With PET-OMat-S (machine-learned potential), we obtain for a sheet of Hf2Sn2SeS3Te4 a formation energy of -0.6 eV/atom.
Calculations on RhPt in P4/mmm with AM05 (remark: doubtful: it includes the strain energy of another functional's geometry) yield an energy of mixing from Pt and Rh in the Fm-3m structure of -12.16 meV/atom.
With PET-OMat-S (machine-learned potential), we obtain for Pb6S3SeTe2 in P2/m (remark: without LO-TO splitting) a highest zone-center phonon frequency of 177 cm-1.
As measured, SiC (P63mc) has a band gap of 2.86 eV (α (mainly 6H), 298 K). Calculations on 6H-silicon carbide with DFT-PBEsol yield a calculated widest gap near the Fermi level of 1.903 eV and a calculated gap between filled and empty levels of 1.903 eV.